First-principles data

* chalcopyrite AgAlTe2, Cl_Te center, site fraction 1/16: DFT (r2SCAN) energy of substitution 0.80 eV